DFT results

r2SCAN run on LaBeAl (P-6m2) finished: bulk modulus = 62 GPa